DFT (LDA) run on 1T-HfS2 (P-3m1), free-standing 2D crystal, layer number N = 1 finished: CBM effective mass = 0.40 mₑ